[r2SCAN+rVV10] rhombohedral Ba1 Ge1 Pt1 Sr1 (space group R3m): density of states at the Fermi energy = 0.46 per eV per atom
[DFT (r2SCAN)] rhombohedral C1 N1 Zr2 (space group R-3m): density of states at the Fermi energy = 0.25 per eV per atom
[DFT (r2SCAN)] orthorhombic Ga1 Sn3 Ti12 (space group Pmmm): density of states at the Fermi energy = 0.83 per eV per atom
[DFT (r2SCAN)] YNi4Cu (space group P-6m2): density of states at the Fermi energy = 0.80 per eV per atom
[DFT (r2SCAN)] NiPt2Cu4 (space group P1): density of states at the Fermi energy = 0.59 per eV per atom
[DFT (r2SCAN)] tetragonal Ba2 In4 Sn1 Zn3 (space group P-4m2): density of states at the Fermi energy = 0.37 per eV per atom
[DFT (r2SCAN)] rhombohedral Pd1 Rh2 Sn4 (space group R-3m): density of states at the Fermi energy = 0.38 per eV per atom
[DFT (r2SCAN)] TmZn2 (space group Imma): density of states at the Fermi energy = 0.46 per eV per atom
[DFT (r2SCAN)] monoclinic Au1 Hf4 Ni1 P2 (space group Pm): density of states at the Fermi energy = 0.55 per eV per atom
[DFT (r2SCAN)] AgNiTiS3 (space group P21/m): density of states at the Fermi energy = 0.45 per eV per atom
[DFT (r2SCAN)] tetragonal Au1 Ir2 Ta2 (space group P4/mbm): density of states at the Fermi energy = 0.55 per eV per atom
[DFT (r2SCAN)] triclinic Pd13 Si2 (space group P-1): density of states at the Fermi energy = 0.53 per eV per atom